{"formula": "CaB2S4", "sg": "P21/c", "xc": "r2SCAN meta-GGA", "modulus of rigidity [GPa]": 28.3, "Young's modulus [GPa]": 71.7, "Poisson's ratio (μ)": 0.27, "ρ [g/cc]": 2.51, "bulk modulus [GPa]": 50.0, "AU": 1.2}
{"formula": "MgNi2RhC", "sg": "P4/mmm", "xc": "r2SCAN meta-GGA", "modulus of rigidity [GPa]": 76.5, "Young's modulus [GPa]": 203, "Poisson's ratio (μ)": 0.33, "ρ [g/cc]": 7.34, "bulk modulus [GPa]": 193, "AU": 0.50}